DFT results

Formula & Case & Method & Remark & log10[k(250 °C)/s⁻¹] for the adsorbed precursor state reacting \\
\hline
Si-H-terminated α-cristobalite SiO2(101) (4.9 groups/nm²) & reaction SiMe3(NMe2) → SiMe3* + NMe2* (opening one of the surface's Si-O bonds; SiMe3(NMe2) = (dimethylamino)trimethylsilane), 1.63 nm² surface unit cell, gas-phase pressure of 10 Pa & transition-state theory on HSE06-D3(BJ)//r²SCAN+rVV10 & r2SCAN+rVV10 missed its lab check on sticking probabilities; with estimated vibrations & -8.2 \\